Calculated properties

Crystal; Symmetry; Method; Result
TaPd6Ag; P4/mmm; r²SCAN; N(E_F) 0.58 per eV per atom
Sr3ScIrO6; R-3c; r²SCAN; "m* of holes parallel to the (001) plane 5.0 m0; c-axis hole effective mass 1.0 m0"
Ru2ZrAl; P4/mmm; r²SCAN; resistivity–mean free path product along the worst axis 12.6 ×10⁻¹⁶ Ω m²
FeScIrO6; P-31c; r2SCAN+U; "number of electrons in occupied 3d states per Fe atom 5.6; centre of gravity of the occupied Fe 3d states with respect to the top of the valence band -6.44 eV; number of electrons in occupied 3d states per Sc atom 1.2; centre of gravity of the occupied Sc 3d states with respect to the top of the valence band -3.67 eV; number of electrons in occupied 5d states per Ir atom 6.1; centre of gravity of the occupied Ir 5d states with respect to the top of the valence band -5.26 eV"
MoSCl; F-43m; r²SCAN; "nearest-neighbour Mo–S distance 2.33 Å; nearest-neighbour Mo–Cl distance 2.65 Å"
CaV2O(PO4)2; Pnma; r2SCAN+U; bulk modulus B_0 100 GPa
SrPdPtIn; R3m; r²SCAN; "width of the hyperbolic region 0.00 eV; average interband ε₂ between 800 and 2500 nm 24"
Ca4Mn2Al2O11; Fmmm; r2SCAN+U; "hole effective mass along b 0.97 m0; m*_h,a 0.99 m0"
Hf2Al4C5; R-3m; r²SCAN; N(E_F) 0.16 per eV per atom
Nb2Au; P4/nmm; r²SCAN; "elastic stiffness C11 252 GPa; elastic stiffness C12 163 GPa; elastic stiffness C13 145 GPa; elastic stiffness C33 274 GPa; elastic stiffness C44 21.8 GPa; elastic stiffness C66 64.0 GPa"
Cs2AsBr5; I4mm; r2SCAN+rVV10; "number of electrons in occupied 5p states per Cs atom 6.0; centre of gravity of the occupied Cs 5p states with respect to the top of the valence band -6.90 eV; number of electrons in occupied 4s states per As atom 1.9; centre of gravity of the occupied As 4s states with respect to the top of the valence band -9.61 eV; number of electrons in occupied 4p states per As atom 2.5; number of electrons in occupied 4p states per Br atom 5.4"
Er4Ni2InGe4; C2/m; r²SCAN; "ε″ (interband, 0.5 eV) 36; ε″ (interband, 0.75 eV) 23; ε″ (interband, 1 eV) 24; ε″ (interband, 1.25 eV) 25; ε″ (interband, 1.5 eV) 22; ε″ (interband, 2 eV) 21"
K2Ag2TiS4; C222; r2SCAN with spin–orbit coupling; "hole-band spin splitting 12 meV; CB spin splitting 0.00 meV"
K3NaBe2H8; P-3m1; r²SCAN; "m*_DOS (electrons) 0.93 m0; effective density of states in the conduction band at room temperature 2.3e+19 cm⁻³; CB1–CB2 separation 0.75 eV; valence-band hole effective mass 1.9 m0; m_h* (DOS) 2.3 m0; effective density of states in the valence band at room temperature 8.7e+19 cm⁻³"
ScTi2In; Cmcm; r²SCAN; "site-averaged Sc spin moment (incl. induced contributions) 0.49 Bohr magnetons; site-averaged Ti spin moment (incl. induced contributions) 1.64 Bohr magnetons"
Zr3Mn2Al; P4/mmm; r²SCAN; "unscreened free-carrier plasma energy ħω_p 2.60 eV; minimum principal-axis bare plasma energy ħω_p,min 2.01 eV; energy of the lowest-lying plasmon 15.59 eV; −Re(ε)/Im(ε) at a wavelength of 633 nm 0.21; total solar absorptance of an opaque surface 40 %; visible transmittance T_vis at a film thickness of 10 nm 22 %"